First-principles data

* LiUSiO5 (C2/c): r2SCAN+U electron effective mass 3.90 m0
* Sr2SnO4 (Pbam): r2SCAN electron effective mass 0.38 m0